According to r2SCAN, the (110) surface plane of GdNi9In2 [P4/mbm] has a surface energy σ of 1.8 J m⁻². According to r2SCAN, MnFe7 [I4/mmm] has a formation energy of 0.1 eV/atom. At the PBEsol level, Ni2GaO4 [Fd-3m] shows a magnetic moment of 0.0 μB/atom. According to r2SCAN, MoMn16Rh15Si16 [Cm] (remark: the magnetic order is undecided) has a magnetic moment of 1.2 μB/atom. At the r2SCAN level, the (103) surface of Ta2Sn [I4/mmm] shows a WF of 4.4 eV. According to r2SCAN+rVV10, Mg4Ni5Sb4 [R3m] has a modulus of elasticity in shear of 52 GPa and an elastic modulus (E) of 134 GPa. At the HSE06 level, Ca4Al2Si2O11 [C2] shows a theoretical electronic band gap of 6.6 eV. At the r2SCAN level, a neutral Be vacancy in B2 PdBe [Pm-3m] (Be-rich) shows an E_f of 0.7 eV. At the r2SCAN level, the (10-10) surface plane of TaRu3 [P6_3/mmc] shows a surface energy σ of 2.5 J m⁻². At the r2SCAN level, NbCoGe [Pnma] shows a modulus of elasticity in shear of 107 GPa and an elastic modulus (E) of 271 GPa. According to r2SCAN+rVV10, the (211) surface plane of Sc2Au2Sn [P4/mbm] has a surface energy σ of 1.4 J m⁻². According to r2SCAN, neutral Va(Al) in ZrPdAl [Amm2] (Al-rich limit) has an E_f of 2.8 eV. At the r2SCAN level, ZrPd6Bi [P4/mmm] shows a bulk modulus of 157 GPa. At the HSE06 with spin-orbit coupling where it matters, over all directions level, Lu3NbO7 [C222_1] shows a me* of 1.70 m0. According to HSE06, Ba2TiS4 [Pnma] has a theoretical minimum direct band gap of 2.98 eV and a theoretical band gap in the presence of spin-orbit coupling of 2.98 eV. At the r2SCAN+rVV10 level, CuZn2GaTe4 [I-42m] shows a degree of elongation of the equilibrium particle shape of 1.03, a degree of flatness of the equilibrium particle shape of 1, a percentage area of the main crystallographic form in the equilibrium habit of 60 %, a Wulff-averaged surface energy of 0.486 J m⁻², an E_f of a 5 nm nanoparticle of -0.313 eV/atom and a sphericity Ψ of the equilibrium particle shape of 0.91.